We ran LAK on r²SCAN geometries on a Ga atom (bonded to 4 O; 3.93 Å from the defect) at an O vacancy (charge +2; the missing O was bonded to 2 In and 1 Ga; nearest metals In at 2.3 Å, In at 2.5 Å, Ga at 3.0 Å, In at 3.2 Å and Ga at 3.4 Å) in amorphous InGaZnO4 (remark: such values missed their lab check; a learned potential made the glass) and found that its C_Q (e²qQ/h) of ⁷¹Ga is 16.4 MHz.